First-principles data

According to RPBE//rev-vdW-DF2, HCOOH* dissociation into HCO* and OH* on Mo(110) with 1.7 preadsorbed C₆H₆ per nm² (cell cross-section 1.75 nm^2) (remark: any barrier to entering the layer is left out) has an energy of the transition state relative to the gas-phase reactant of -0.36 eV.
According to r2SCAN+rVV10//rev-vdW-DF2, HCOOH* → COOH* + H* on Rh(111) precovered with 3.0 PF₃/nm² (cell cross-section 1.01 nm^2) (remark: the same calculation in rev-vdW-DF2 missed its lab check on clean surfaces' barriers; any barrier to entering the layer is left out; the slab's lower magnetic state isn't used) has an energy of the transition state relative to the gas-phase reactant of -0.64 eV.